DFT results

When Li5RhO4 (C2/m, #12) is calculated with r2SCAN, the maximum on-site magnetic moment is 1.13 Bohr magnetons, the volume magnetization μ0M is 0.00 T and the lowest energy among non-FM spin configurations, referenced to FM is -6 meV per magnetic atom.
When Tl2AgFeBr6 (I4/m, #87) is calculated with r2SCAN+rVV10, the maximum on-site magnetic moment is 3.86 Bohr magnetons, the volume magnetization μ0M is 0.00 T and the lowest energy among non-FM spin configurations, referenced to FM is -65 meV per magnetic atom.
When AgCrF4 (Fdd2, #43) is calculated with r2SCAN+U, the maximum on-site magnetic moment is 2.34 Bohr magnetons, the volume magnetization μ0M is 0.00 T and the lowest energy among non-FM spin configurations, referenced to FM is -4 meV per magnetic atom.
When Mn2FeCl6 (Pnnm, #58) is calculated with HSE06, the maximum on-site magnetic moment is 4.48 Bohr magnetons, the volume magnetization μ0M is 0.00 T and the lowest energy among non-FM spin configurations, referenced to FM is -34 meV per magnetic atom.
When CoSe (P63mc, #186) is calculated with r2SCAN+rVV10, the maximum on-site magnetic moment is 2.23 Bohr magnetons, the volume magnetization μ0M is 0.00 T and the lowest energy among non-FM spin configurations, referenced to FM is -190 meV per magnetic atom.
We ran r2SCAN on LiMnCrO4 (Imma) and found that its maximum on-site magnetic moment is 2.54 Bohr magnetons, its volume magnetization μ0M is 0.00 T and its lowest energy among non-FM spin configurations, referenced to FM is -22.8 meV per magnetic atom.
We ran r2SCAN on CdCrSe2 (Cm) (remark: the magnetic order is undecided) and found that its maximum on-site magnetic moment is 3.54 Bohr magnetons, its volume magnetization μ0M is 0.48 T, its magnitude of the spin polarisation of the Fermi-level density of states is 100 % and its lowest energy among non-FM spin configurations, referenced to FM is 1 meV per magnetic atom.
When MnRhSbO6 (P42nm, #102) is calculated with r2SCAN+U (remark: the magnetic order is undecided), the maximum on-site magnetic moment is 2.67 Bohr magnetons, the volume magnetization μ0M is 0.37 T and the lowest energy among non-FM spin configurations, referenced to FM is 2 meV per magnetic atom.